Computed values

DFT (r2SCAN) run on MgZn2S3 (space group Cmc2_1) finished: calculated VBM–CBM gap = 3.25 eV